Calculated properties

a-HfO<sub>2</sub> with OH coverage of 6.7 nm⁻², surface O atom (bonded to 3 Hf; 3.9 Å below the adsorbate-free surface's top heavy atom) beside intact adsorbed TaCl5, coverage = 0.84/nm2 by r2SCAN ΔSCF on r2SCAN+rVV10 geometries (remark: its lab check passed, but had no case like this; one small patch, and a learned potential made the glass; a bond of the surface opens) -> E<sub>B</sub>(O 1s) (adsorbate-free surface E<sub>vac</sub> = 0, calibrated to one experimental line) 534.20 eV, O 1s binding energy shift relative to the substrate peak -0.15 eV, initial-state O 1s chemical shift referenced to the substrate signal -0.21 eV, O 1s XPS shift due to final-state effects, measured from the substrate's own peak 0.06 eV
diamond cubic Si (Fd-3m), interstitial Si, charge +1, spin 1/2, about C3v symmetry, nucleus: Si with 4 Si at 2.35 to 2.36 Å, 5.68 Å from the atom with the most spin, mean of 3 alike by DD-PBE0 on HSE06 geometries (remark: this charge is never the stable one; the isotropic part lacks core polarization) -> ²⁹Si isotropic hf coupling (A<sub>xx</sub> + A<sub>yy</sub> + A<sub>zz</sub>)/3 -20.2 MHz, anisotropic HF interaction constant b for ²⁹Si (defined by A∥ = a + 2b) -0.18 MHz
a Si dangling bond (backed by three Si) near the interface of HfO2/SiO2 on Si(001) (model 2), 0.6 Å into the Si from interface 1, the upper (001) face of Si against SiO2, total charge 0, reaction: Si• + H2 → Si-H + H by DFT-r2SCAN (remark: one path at one site in one model; the same calculation in HSE06 missed its lab check) -> initial-state energy, E<sub>IS</sub>, with the lone neutral dangling bond and H<sub>2</sub> in the gas phase as the energy zero -0.05 eV, relative energy of the transition state (zero: separated neutral dangling bond and H<sub>2</sub> gas molecule) 1.12 eV, ΔE(∞), reactants and products each at infinite separation 1.20 eV
a-InGaZnO<sub>4</sub> at a low density of 4.75 g/cm³, O atom (bonded to 1 In and 2 Ga; 2.89 Å from the defect) at an O vacancy (charge 0; the missing O was bonded to 2 Ga and 1 Zn; nearest metals Zn at 1.3 Å, Ga at 1.6 Å, Ga at 1.7 Å, Ga at 3.5 Å and In at 3.8 Å) by DFT-r2SCAN (remark: not checked against measurements; a learned potential made the glass; with the core hole its sign may differ) -> initial-state O 1s core-level binding energy shift relative to the O average in the defect-free film -0.03 eV, O 1s binding energy shift without final-state effects, relative to the same atom in the absence of the defect 0.03 eV
unsupported w-AlN(10-10) film (P6_3mc, 5 cation layers), clean slab by r2SCAN+rVV10 (remark: not checked against measurements) -> effective co-ordination number of cation layer 1, counting inwards from each face and averaging the two 3.4, effective co-ordination number of cation layer 2, counting inwards from each face and averaging the two 4.0, effective co-ordination number of cation layer 3, counting inwards from each face and averaging the two 4.0
tetragonal polymorph of ZrO<sub>2</sub> (P42/nmc) with 3.12% of its cation sites taken by La and 3.12% by Nb, 0 GPa, Zr<sub>30</sub>LaNbO<sub>64</sub> quasirandom supercell, single configuration by DFT-r2SCAN (remark: the same calculation in r2SCAN+rVV10 missed its lab check) -> ΔE relative to the polar Pca2_1 phase 21.9 meV per formula unit
gaseous Si(vinyl)4, name: tetravinylsilane by CCSD(T)//ωB97X-D3(BJ) (remark: not checked against measurements) -> vertical ionization potential 9.85 eV, ionization energy (adiabatic, cation rearranged) 7.78 eV
Sc adatom on free-standing monovacancy graphene (one C atom missing), at its landing site by r2SCAN+rVV10 (remark: this method missed its lab check) -> atom–sheet distance, measured from the sheet's mid-plane 1.59 angstrom
the reaction H2O* → OH* + H* on Mo(110) precovered with 8.0 O per nm², 1.12 nm² cell by rev-vdW-DF2 (remark: the barrier may be too high, as the path starts above the reactants' lowest state) -> breaking O-H bond distance at the TS 1.22 angstrom, magnitude of the imaginary vibrational wavenumber at the saddle point, slab kept rigid 1233 cm^-1, net atomic Bader charges summed over the adsorbate in the transition state -0.33 e, ZPE correction to E<sub>a</sub>,fwd -0.20 eV
W (tungsten) (Im-3m), antimony on a lattice site (Sb<sub>W</sub>) by RPBE (remark: the same calculation in PBEsol missed its lab check) -> relaxation volume 3.8 Å^3, strain derivative of the formation energy under tensile biaxial strain in the (110) plane -83 meV/%, slope of defect formation energy vs. axial tensile strain, uniaxial stress in the [100] direction -32 meV/%
the gas-phase reaction Bi(NHtBu)3 → Bi(NH2)(NHtBu)2 + Me2C=CH2 by ωB97M(2)//PBE0-D3(BJ) (remark: not checked against measurements) -> one-step enthalpy of the transition state relative to the reactants at 298 K 271.1 kJ mol⁻¹
clean Ir(111) surface, surface Ir atom (bonded to 9 Ir, and to Cl of the adsorbate; level with the adsorbate-free surface's top heavy atom; one of 4 alike) beside reacted SiCl4 (split into Cl3Si (on Ir) and Cl (on Ir)), coverage = 0.98/nm2 by r2SCAN+rVV10 (remark: other products may be lower) -> minimum Ir–Ir bond length 2.63 angstrom, largest bonded Ir–Ir distance 2.79 angstrom, d(Ir–Cl_ads) 2.49 angstrom